Relaxed structures from a DFT study of interstitial C next to interstitial C in SiC (P63mc)

They can include metastable forms and reference structures, such as a clean host or a free molecule. Learned potentials proposed many of the starting structures, and made any amorphous part.

A periodic cell (C202Si200), relaxed in HSE06:
402
Lattice="15.3638 0 0 -7.6819 13.3055 0 0 0 20.1123" pbc="T T T"
Si 9.211 0.013 0.011
Si 12.284 0.004 0.001
Si 6.152 5.31 0.011
Si 1.539 7.985 -0.002
Si 4.609 7.978 0
Si 7.681 7.976 0.001
Si 3.068 10.648 0
Si 6.138 10.641 -0.001
Si 9.208 10.634 -0.001
Si 7.668 13.303 -0.001
C 4.366 2.645 1.805
C 8.016 2.854 1.84
C -1.672 13.104 1.805
C 9.199 0.036 1.901
C 12.28 0.003 1.889
C -1.528 2.672 1.874
C 1.446 2.666 1.867
C 10.865 2.691 1.87
C -3.039 5.342 1.876
C 0.009 5.331 1.879
C 3.08 5.309 1.887
C 6.167 5.288 1.901
C 9.299 5.404 1.87
C -4.596 7.986 1.874
C -1.524 7.987 1.879
C 1.541 7.986 1.885
C 4.609 7.974 1.885
C 7.679 7.973 1.889
C -3.114 10.564 1.867
C 3.064 10.649 1.885
C 6.131 10.637 1.885
C 9.197 10.624 1.886
C -0.009 10.658 1.887
C -4.66 13.277 1.892
C 7.653 13.298 1.886
Si 5.536 1.423 2.446
Si -0.041 1.77 2.514
Si 2.906 1.76 2.512
Si 9.376 1.819 2.526
Si 12.337 1.783 2.513
Si -1.52 4.443 2.51
Si 1.529 4.433 2.51
Si 4.612 4.381 2.513
Si 10.802 4.463 2.511
Si 7.8 4.55 2.526
Si -3.058 7.108 2.51
Si 0.007 7.1 2.51
Si 3.073 7.086 2.511
Si 6.142 7.079 2.517
Si 9.249 7.133 2.513
Si -4.633 9.724 2.514
Si 7.661 9.744 2.515
Si -1.543 9.753 2.51
Si 1.527 9.764 2.511
Si 4.598 9.751 2.514
Si -3.169 12.282 2.512
Si -6.191 12.392 2.518
Si -0.045 12.449 2.513
Si 3.055 12.425 2.517
Si 6.123 12.408 2.515
C 7.011 2.274 2.661
C 6.838 2.174 3.994
C 5.619 1.471 4.306
C 2.923 1.748 4.406
C -0.035 1.765 4.407
C 9.396 1.806 4.42
C 12.346 1.776 4.407
C -1.517 4.442 4.407
C 1.535 4.429 4.406
C 4.623 4.385 4.407
C 10.801 4.462 4.411
C 7.798 4.574 4.42
C -3.058 7.11 4.407
C 0.007 7.101 4.404
C 3.075 7.086 4.404
C 6.142 7.085 4.407
C 9.247 7.143 4.407
C -4.635 9.733 4.407
C 7.661 9.746 4.407
C -1.542 9.76 4.406
C 1.528 9.765 4.404
C 4.597 9.751 4.406
C -3.17 12.303 4.406
C -6.193 12.392 4.407
C 3.061 12.422 4.407
C 6.125 12.407 4.407
C -0.036 12.456 4.407
Si 9.218 0.03 5.024
Si 12.286 0.003 5.027
Si -1.523 2.669 5.037
Si 1.466 2.658 5.041
Si 10.866 2.689 5.047
Si -3.039 5.342 5.032
Si 0.011 5.33 5.029
Si 3.081 5.308 5.022
Si 6.171 5.307 5.024
Si 9.297 5.405 5.047
Si -4.597 7.991 5.037
Si -1.524 7.99 5.029
Si 1.54 7.986 5.025
Si 4.608 7.976 5.026
Si 7.682 7.978 5.027
Si -3.111 10.585 5.041
Si 3.066 10.648 5.026
Si 6.132 10.637 5.028
Si 9.197 10.625 5.029
Si -0.008 10.659 5.022
Si -4.666 13.273 5.024
Si 7.654 13.297 5.029
Si 4.435 2.622 5.054
Si 8.013 2.853 5.104
Si -1.658 13.175 5.054
C 9.219 0.01 6.909
C 12.288 0.004 6.915
C -1.53 2.669 6.924
C 1.523 2.664 6.926
C 4.588 2.654 6.926
C 7.717 2.682 6.931
C 10.784 2.678 6.932
C -3.055 5.333 6.922
C 0.008 5.327 6.917
C 3.078 5.319 6.911
C 6.154 5.318 6.909
C 9.247 5.339 6.932
C -4.6 7.986 6.924
C -1.529 7.989 6.917
C 1.541 7.987 6.912
C 4.611 7.981 6.912
C 7.684 7.98 6.915
C -3.078 10.632 6.926
C 3.071 10.648 6.912
C 6.14 10.642 6.914
C 9.211 10.638 6.916
C -0.001 10.651 6.911
C -4.624 13.297 6.912
C -1.553 13.291 6.926
C 7.672 13.303 6.916
Si 1.526 0.885 7.545
Si 4.593 0.878 7.548
Si 7.68 0.886 7.526
Si 10.759 0.896 7.544
Si 13.825 0.891 7.546
Si 6.144 3.548 7.526
Si -1.523 6.218 7.549
Si 1.544 6.213 7.541
Si 4.614 6.206 7.539
Si 7.692 6.209 7.544
Si 0.006 8.876 7.541
Si 3.076 8.873 7.541
Si 6.146 8.868 7.542
Si 9.22 8.866 7.546
Si -4.616 11.524 7.545
Si 1.536 11.538 7.539
Si 4.607 11.534 7.542
Si 7.676 11.529 7.543
Si 0 3.555 7.556
Si 3.061 3.55 7.556
Si 9.254 3.569 7.576
Si 12.311 3.562 7.561
Si 10.776 6.22 7.561
Si -3.067 8.867 7.556
Si -1.541 11.521 7.556
C 1.533 0.887 9.437
C 4.603 0.884 9.437
C 7.678 0.89 9.423
C 10.755 0.892 9.436
C 13.826 0.89 9.437
C 3.069 3.55 9.442
C 6.146 3.544 9.423
C 0.001 3.553 9.444
C 12.299 3.555 9.448
C -1.529 6.214 9.44
C 1.542 6.212 9.434
C 4.613 6.208 9.432
C 7.686 6.208 9.436
C 10.765 6.213 9.448
C -3.069 8.869 9.444
C 0.005 8.874 9.434
C 3.076 8.873 9.433
C 6.147 8.87 9.434
C 9.22 8.868 9.437
C -4.612 11.529 9.437
C -1.537 11.528 9.442
C 1.537 11.536 9.432
C 4.609 11.534 9.434
C 7.68 11.531 9.435
C 9.229 3.555 9.453
Si 6.144 0.001 10.054
Si 9.217 0.004 10.052
Si 12.29 0.002 10.057
Si 15.361 -0.001 10.057
Si -1.533 2.663 10.063
Si 1.535 2.661 10.06
Si 4.608 2.66 10.054
Si 7.683 2.662 10.052
Si 10.763 2.664 10.065
Si -3.064 5.328 10.066
Si 0.005 5.326 10.06
Si 3.075 5.324 10.057
Si 6.148 5.319 10.052
Si 9.225 5.329 10.065
Si -4.606 7.986 10.063
Si -1.53 7.987 10.06
Si 1.54 7.986 10.054
Si 4.611 7.983 10.054
Si 7.683 7.983 10.057
Si -3.074 10.644 10.06
Si 0.003 10.646 10.057
Si 3.073 10.647 10.054
Si 6.144 10.644 10.055
Si 9.216 10.643 10.057
Si -4.614 13.303 10.058
C 3.071 -0.001 11.943
C 6.146 0.002 11.94
C 9.217 0.003 11.939
C 12.29 0 11.942
C 15.362 -0.001 11.941
C -1.534 2.661 11.946
C 1.537 2.66 11.944
C 4.611 2.661 11.94
C 7.683 2.662 11.939
C 10.758 2.662 11.947
C -3.068 5.325 11.948
C 0.004 5.325 11.943
C 3.075 5.324 11.942
C 6.147 5.321 11.939
C 9.22 5.325 11.947
C -4.608 7.986 11.946
C -1.533 7.986 11.943
C 1.539 7.985 11.94
C 4.611 7.983 11.94
C 7.681 7.983 11.942
C -3.074 10.646 11.944
C 0.002 10.647 11.942
C 3.073 10.646 11.94
C 6.144 10.644 11.941
C 9.216 10.644 11.941
Si 0 1.772 12.571
Si 3.074 1.774 12.569
Si 6.147 1.775 12.57
Si 9.218 1.776 12.571
Si 12.293 1.774 12.572
Si -1.532 4.436 12.572
Si 1.539 4.436 12.57
Si 4.611 4.435 12.569
Si 7.683 4.435 12.571
Si 10.758 4.438 12.573
Si -3.07 7.1 12.572
Si 0.003 7.099 12.57
Si 3.074 7.098 12.569
Si 6.146 7.095 12.57
Si 9.219 7.099 12.572
Si -4.611 9.759 12.571
Si -1.535 9.76 12.57
Si 1.538 9.759 12.569
Si 4.608 9.757 12.57
Si 7.68 9.757 12.571
Si -6.148 12.417 12.57
Si -3.073 12.42 12.569
Si 0 12.421 12.569
Si 3.071 12.42 12.57
Si 6.144 12.418 12.571
C -0.001 1.771 14.459
C 3.074 1.774 14.46
C 6.147 1.775 14.462
C 9.218 1.776 14.463
C 12.292 1.773 14.461
C -1.533 4.436 14.461
C 1.538 4.435 14.46
C 4.611 4.435 14.461
C 7.683 4.435 14.463
C 10.757 4.437 14.461
C -3.071 7.1 14.461
C 0.003 7.098 14.46
C 3.074 7.098 14.459
C 6.145 7.094 14.463
C 9.218 7.099 14.461
C -4.612 9.759 14.459
C -1.536 9.76 14.46
C 1.538 9.758 14.459
C 4.608 9.757 14.463
C 7.679 9.756 14.462
C -6.149 12.417 14.46
C -3.073 12.42 14.46
C 0 12.42 14.461
C 3.07 12.42 14.463
C 6.143 12.417 14.462
Si 6.146 0.001 15.083
Si 9.216 0.003 15.087
Si 12.289 0 15.084
Si -1.535 2.66 15.079
Si 1.535 2.659 15.077
Si 4.61 2.662 15.083
Si 7.682 2.662 15.088
Si 10.757 2.662 15.08
Si -3.069 5.325 15.078
Si 0.003 5.324 15.079
Si 3.074 5.325 15.078
Si 6.146 5.319 15.087
Si 9.22 5.325 15.08
Si -4.61 7.985 15.079
Si -1.534 7.986 15.079
Si 1.538 7.985 15.082
Si 4.609 7.982 15.084
Si 7.681 7.982 15.084
Si -3.076 10.645 15.077
Si 0.003 10.645 15.078
Si 3.072 10.645 15.084
Si 6.143 10.643 15.084
Si 9.215 10.643 15.082
Si -4.613 13.304 15.078
Si 7.679 13.304 15.082
C 9.214 0.005 16.976
C 12.287 0.001 16.97
C -1.536 2.66 16.962
C 1.53 2.658 16.958
C 4.606 2.661 16.969
C 7.685 2.663 16.978
C 10.761 2.662 16.961
C -3.067 5.326 16.96
C 0.004 5.325 16.963
C 3.074 5.326 16.961
C 6.147 5.317 16.976
C 9.222 5.328 16.961
C -4.61 7.985 16.962
C -1.532 7.986 16.963
C 1.539 7.985 16.967
C 4.609 7.981 16.971
C 7.68 7.98 16.97
C -3.079 10.641 16.958
C 0.004 10.644 16.961
C 3.07 10.646 16.971
C 6.142 10.643 16.97
C 9.213 10.641 16.968
C -4.618 13.301 16.962
C -1.539 13.304 16.969
C 7.676 13.303 16.968
Si 1.53 0.885 17.593
Si 4.598 0.881 17.586
Si 7.677 0.89 17.611
Si 10.753 0.891 17.6
Si 13.823 0.888 17.596
Si 6.145 3.543 17.611
Si -0.002 3.551 17.587
Si 3.061 3.553 17.579
Si 9.232 3.556 17.588
Si 12.297 3.553 17.587
Si -1.531 6.213 17.591
Si 1.539 6.211 17.595
Si 4.611 6.206 17.601
Si 7.684 6.206 17.6
Si 10.762 6.213 17.587
Si -3.072 8.867 17.587
Si 0.003 8.873 17.595
Si 3.074 8.871 17.599
Si 6.145 8.868 17.6
Si 9.217 8.867 17.596
Si -4.614 11.527 17.593
Si -1.539 11.519 17.579
Si 1.534 11.535 17.601
Si 4.606 11.533 17.6
Si 7.677 11.529 17.598
C 1.522 0.884 19.487
C 4.584 0.873 19.472
C 7.663 0.891 19.518
C 10.75 0.896 19.493
C 13.82 0.89 19.488
C 6.139 3.531 19.518
C -0.007 3.556 19.474
C 3.044 3.556 19.456
C 9.251 3.568 19.466
C 12.306 3.56 19.473
C -1.525 6.216 19.48
C 1.542 6.213 19.487
C 4.615 6.202 19.495
C 7.687 6.202 19.493
C 10.772 6.217 19.473
C -3.07 8.861 19.474
C 0.006 8.874 19.487
C 3.075 8.872 19.491
C 6.145 8.866 19.491
C 9.217 8.863 19.488
C -4.619 11.521 19.487
C -1.544 11.503 19.456
C 1.532 11.541 19.495
C 4.605 11.534 19.491
C 7.675 11.528 19.491
Si -1.534 2.668 20.103
Si 1.513 2.664 20.096
Si 4.555 2.652 20.07
Si 7.729 2.689 20.106
Si 10.783 2.676 20.103
Si -3.058 5.331 20.102
Si 0.005 5.327 20.104
Si 3.072 5.318 20.11
Si 9.245 5.34 20.103
Si -4.603 7.982 20.103
Si -1.53 7.986 20.104
Si -3.082 10.624 20.096
Si -0.004 10.647 20.11
Si -4.632 13.293 20.108
Si -1.571 13.264 20.07

A periodic cell (C202Si200, charge +2), relaxed in DD-r2SCAN (15.1% exact exchange):
402
Lattice="15.3472 0 0 -7.6736 13.291 0 0 0 20.0951" pbc="T T T"
C 4.429 2.659 1.845
C 8.007 2.851 1.771
C -1.622 13.139 1.845
C 9.199 0.021 1.891
C 12.273 0.003 1.884
C -1.523 2.67 1.872
C 1.465 2.668 1.869
C 10.844 2.691 1.86
C -3.038 5.335 1.873
C 0.009 5.325 1.879
C 3.076 5.309 1.887
C 6.152 5.299 1.891
C 9.287 5.388 1.86
C -4.589 7.979 1.872
C -1.523 7.978 1.879
C 1.539 7.977 1.884
C 4.603 7.97 1.883
C 7.673 7.97 1.884
C -3.096 10.568 1.869
C -0.004 10.642 1.887
C 3.065 10.635 1.883
C 6.13 10.628 1.883
C 9.196 10.62 1.885
C -4.632 13.275 1.899
C 7.656 13.287 1.885
Si 5.503 1.406 2.518
Si -0.034 1.769 2.513
Si 2.909 1.763 2.525
Si 9.405 1.769 2.501
Si 12.33 1.776 2.507
Si -1.518 4.439 2.509
Si 1.525 4.435 2.513
Si 4.598 4.418 2.524
Si 10.795 4.461 2.508
Si 7.769 4.603 2.501
Si -3.054 7.1 2.509
Si 0.006 7.092 2.511
Si 3.069 7.087 2.512
Si 6.133 7.094 2.515
Si 9.237 7.133 2.507
Si -4.624 9.72 2.513
Si -1.536 9.736 2.513
Si 1.532 9.747 2.512
Si 4.598 9.744 2.513
Si 7.658 9.741 2.514
Si -3.158 12.271 2.525
Si -6.178 12.383 2.521
Si -0.014 12.407 2.524
Si 3.071 12.398 2.515
Si 6.126 12.395 2.514
C 7.104 2.329 2.617
C 6.752 2.126 3.828
C 5.645 1.488 4.396
C 2.94 1.749 4.412
C -0.035 1.763 4.403
C 9.333 1.792 4.39
C 12.311 1.77 4.398
C -1.523 4.433 4.402
C 1.53 4.425 4.405
C 4.612 4.39 4.411
C 10.776 4.45 4.402
C 7.753 4.529 4.39
C -3.061 7.097 4.402
C 0.003 7.09 4.402
C 3.069 7.081 4.403
C 6.133 7.078 4.402
C 9.223 7.119 4.398
C -4.63 9.721 4.403
C -1.542 9.746 4.405
C 4.593 9.741 4.402
C 7.655 9.736 4.403
C 1.527 9.751 4.403
C -3.155 12.305 4.412
C -6.181 12.381 4.407
C -0.032 12.432 4.411
C 3.057 12.406 4.402
C 6.12 12.394 4.403
Si 9.209 0.005 5.032
Si -1.53 2.664 5.034
Si 1.46 2.659 5.044
Si 10.839 2.685 5.04
Si -3.041 5.333 5.03
Si 0.003 5.323 5.03
Si 3.061 5.314 5.03
Si 6.144 5.315 5.032
Si 9.279 5.387 5.04
Si -4.597 7.976 5.034
Si -1.528 7.974 5.03
Si 1.533 7.974 5.027
Si 4.598 7.971 5.028
Si 7.668 7.973 5.028
Si -3.107 10.568 5.044
Si -0.006 10.627 5.03
Si 3.063 10.63 5.028
Si 6.125 10.625 5.028
Si 9.186 10.613 5.031
Si -4.666 13.256 5.038
Si 4.6 13.288 5.028
Si 7.645 13.282 5.031
Si 4.405 2.657 5.093
Si 8.001 2.847 5.08
Si -1.636 13.119 5.093
C 9.205 0.004 6.903
C 12.271 0 6.908
C -1.537 2.661 6.914
C 1.515 2.658 6.922
C 4.569 2.651 6.936
C 7.672 2.657 6.872
C 10.757 2.666 6.914
C -3.062 5.321 6.913
C 0.001 5.318 6.912
C 3.067 5.312 6.911
C 6.14 5.312 6.903
C 9.222 5.325 6.914
C -4.603 7.972 6.914
C -1.534 7.975 6.912
C 1.534 7.975 6.908
C 4.602 7.971 6.908
C 7.671 7.969 6.908
C -3.08 10.616 6.922
C -0.006 10.633 6.911
C 3.065 10.633 6.908
C 6.131 10.629 6.909
C 9.198 10.624 6.911
C -4.624 13.28 6.914
C -1.559 13.265 6.936
C 7.661 13.287 6.911
Si 1.516 0.882 7.548
Si 7.667 0.868 7.525
Si 10.745 0.887 7.542
Si 13.806 0.886 7.544
Si 6.12 3.548 7.525
Si -1.529 6.206 7.546
Si 1.532 6.205 7.543
Si 4.599 6.203 7.54
Si 7.675 6.205 7.542
Si 0.001 8.858 7.543
Si 3.068 8.86 7.541
Si 6.135 8.858 7.541
Si 9.205 8.855 7.544
Si -4.617 11.505 7.548
Si 1.532 11.515 7.54
Si 4.6 11.517 7.541
Si 7.664 11.514 7.542
Si 4.577 0.871 7.558
Si -0.01 3.549 7.553
Si 3.041 3.55 7.566
Si 9.236 3.56 7.555
Si 12.29 3.553 7.553
Si 10.757 6.209 7.553
Si -3.071 8.85 7.553
Si -1.545 11.492 7.566
C 1.528 0.884 9.433
C 4.594 0.881 9.435
C 7.666 0.887 9.411
C 10.739 0.887 9.425
C 13.807 0.886 9.43
C -0.005 3.546 9.436
C 3.059 3.545 9.441
C 6.135 3.537 9.411
C 9.204 3.542 9.426
C 12.277 3.547 9.434
C -1.533 6.204 9.432
C 1.534 6.203 9.429
C 4.603 6.199 9.426
C 7.672 6.199 9.425
C 10.745 6.201 9.434
C -3.071 8.856 9.436
C 0 8.861 9.429
C 3.068 8.86 9.427
C 6.137 8.858 9.427
C 9.206 8.857 9.43
C -4.61 11.514 9.433
C -1.539 11.51 9.441
C 1.531 11.52 9.426
C 4.601 11.519 9.427
C 7.669 11.517 9.429
Si 9.205 0 10.046
Si 7.667 2.655 10.046
Si 6.137 5.314 10.046
Si 1.526 2.656 10.059
Si 4.597 2.655 10.051
Si 10.745 2.656 10.052
Si 13.811 2.657 10.056
Si -3.066 5.318 10.057
Si 0 5.318 10.055
Si 3.066 5.319 10.056
Si 9.207 5.32 10.052
Si -1.534 7.974 10.055
Si 1.535 7.975 10.052
Si 4.603 7.974 10.05
Si 7.67 7.974 10.051
Si 10.741 7.974 10.056
Si -3.076 10.627 10.059
Si 0 10.629 10.056
Si 3.068 10.632 10.05
Si 6.135 10.631 10.051
Si 9.202 10.629 10.053
Si -4.614 13.286 10.057
Si -1.541 13.287 10.051
Si 4.602 13.289 10.051
Si 7.667 13.288 10.053
C 6.138 0 11.932
C 9.205 0.001 11.928
C 12.275 -0.001 11.931
C -1.535 2.658 11.934
C 1.532 2.657 11.937
C 4.603 2.658 11.932
C 7.671 2.657 11.927
C 10.741 2.658 11.931
C -3.068 5.318 11.935
C 0.001 5.317 11.935
C 3.069 5.317 11.935
C 6.138 5.313 11.928
C 9.207 5.315 11.931
C -4.605 7.975 11.934
C -1.534 7.975 11.935
C 1.535 7.975 11.933
C 4.603 7.974 11.932
C 7.671 7.973 11.931
C -3.072 10.632 11.937
C 0 10.633 11.935
C 3.068 10.633 11.932
C 6.136 10.632 11.932
C 9.205 10.631 11.934
C -4.608 13.289 11.936
C 7.67 13.289 11.934
Si -0.002 1.77 12.562
Si 3.068 1.771 12.562
Si 6.138 1.772 12.559
Si 9.207 1.772 12.557
Si 12.278 1.771 12.559
Si -1.533 4.431 12.561
Si 1.534 4.43 12.562
Si 4.603 4.43 12.56
Si 7.672 4.43 12.557
Si 10.744 4.431 12.558
Si -3.069 7.09 12.561
Si 0.001 7.09 12.562
Si 3.069 7.09 12.562
Si 6.137 7.087 12.559
Si 9.207 7.09 12.559
Si -4.607 9.747 12.562
Si -1.535 9.747 12.562
Si 1.535 9.746 12.562
Si 4.602 9.746 12.561
Si 7.67 9.746 12.561
Si -6.143 12.403 12.562
Si -3.072 12.404 12.562
Si -0.001 12.405 12.56
Si 3.067 12.405 12.559
Si 6.136 12.403 12.561
C 0.001 1.77 14.45
C 9.209 1.774 14.448
C 12.28 1.771 14.446
C -1.531 4.431 14.448
C 7.675 4.431 14.448
C 10.746 4.432 14.446
C -3.068 7.092 14.448
C 0.002 7.09 14.45
C 9.208 7.092 14.446
C -4.605 9.749 14.45
C 3.071 1.772 14.451
C 6.14 1.773 14.451
C 1.537 4.43 14.451
C 4.606 4.43 14.45
C 3.07 7.09 14.451
C 6.139 7.087 14.45
C -1.534 9.749 14.451
C 1.536 9.747 14.451
C 4.603 9.747 14.451
C 7.672 9.747 14.451
C -6.141 12.404 14.451
C -3.069 12.407 14.451
C 0 12.407 14.45
C 3.068 12.406 14.45
C 6.138 12.404 14.451
Si 3.068 -0.001 15.067
Si 6.14 0.001 15.067
Si 9.208 0.002 15.068
Si 12.278 0 15.067
Si 15.346 -0.001 15.069
Si -1.532 2.658 15.064
Si 1.534 2.658 15.066
Si 4.605 2.659 15.067
Si 7.676 2.66 15.066
Si 10.749 2.659 15.059
Si -3.065 5.319 15.062
Si 0.003 5.318 15.067
Si 3.07 5.318 15.067
Si 6.14 5.316 15.068
Si 9.211 5.322 15.059
Si -4.603 7.977 15.064
Si -1.532 7.977 15.067
Si 1.536 7.976 15.07
Si 4.604 7.975 15.07
Si 7.674 7.975 15.067
Si -3.07 10.633 15.066
Si 0.002 10.633 15.067
Si 3.069 10.633 15.07
Si 6.138 10.633 15.07
Si 9.207 10.633 15.069
C -1.529 2.658 16.948
C 10.755 2.66 16.942
C -3.061 5.321 16.945
C 9.215 5.327 16.942
C -4.602 7.98 16.948
C -0.001 -0.001 16.955
C 3.067 -0.001 16.954
C 6.14 0.001 16.958
C 9.209 0.004 16.958
C 12.278 0.001 16.954
C 1.535 2.657 16.951
C 4.605 2.659 16.958
C 7.681 2.663 16.96
C 0.005 5.32 16.951
C 3.073 5.319 16.953
C 6.142 5.316 16.958
C -1.53 7.978 16.951
C 1.538 7.977 16.955
C 4.606 7.974 16.956
C 7.675 7.975 16.954
C -6.14 10.633 16.955
C -3.071 10.634 16.951
C 0.004 10.635 16.953
C 3.07 10.635 16.956
C 6.138 10.633 16.956
Si 9.232 3.558 17.55
Si 1.532 0.886 17.578
Si 4.598 0.883 17.57
Si 7.675 0.887 17.575
Si 10.747 0.89 17.575
Si 13.813 0.888 17.578
Si 0.001 3.549 17.572
Si 3.064 3.549 17.57
Si 6.14 3.546 17.575
Si 12.29 3.551 17.566
Si -1.527 6.207 17.574
Si 1.539 6.206 17.579
Si 4.606 6.204 17.581
Si 7.679 6.205 17.575
Si 10.755 6.21 17.566
Si -3.065 8.86 17.572
Si 0.004 8.863 17.579
Si 3.072 8.862 17.581
Si 6.14 8.861 17.581
Si 9.21 8.861 17.578
Si -4.606 11.517 17.578
Si -1.534 11.512 17.57
Si 1.537 11.521 17.581
Si 4.605 11.52 17.581
Si 7.672 11.518 17.581
C 9.253 3.571 19.433
C 1.529 0.885 19.475
C 4.592 0.879 19.469
C 7.67 0.894 19.493
C 10.746 0.895 19.472
C 13.812 0.89 19.472
C 3.059 3.549 19.461
C 6.143 3.538 19.493
C 0.001 3.552 19.461
C 12.299 3.558 19.455
C -1.521 6.211 19.465
C 1.543 6.206 19.473
C 4.611 6.199 19.477
C 7.682 6.201 19.472
C 10.765 6.215 19.455
C -3.062 8.858 19.461
C 0.007 8.866 19.473
C 3.073 8.863 19.474
C 6.141 8.859 19.474
C 9.211 8.858 19.472
C -4.608 11.515 19.475
C -1.537 11.508 19.461
C 1.535 11.527 19.477
C 4.604 11.522 19.474
C 7.671 11.518 19.475
Si 7.732 2.692 19.992
Si 9.215 0.005 20.089
Si 12.28 0.002 20.09
Si -1.525 2.664 20.082
Si 1.518 2.661 20.078
Si 4.575 2.653 20.054
Si 10.782 2.673 20.065
Si -3.05 5.328 20.08
Si 0.007 5.322 20.087
Si 3.071 5.318 20.091
Si 6.147 5.32 20.089
Si 9.24 5.343 20.065
Si -4.594 7.98 20.082
Si -1.526 7.979 20.087
Si 1.54 7.978 20.092
Si 4.606 7.976 20.091
Si 7.676 7.976 20.09
Si -3.075 10.618 20.078
Si 0.002 10.634 20.091
Si 3.071 10.635 20.091
Si 6.136 10.632 20.092
Si 9.202 10.628 20.092
Si -4.621 13.282 20.089
Si -1.554 13.27 20.054
Si 7.665 13.288 20.092
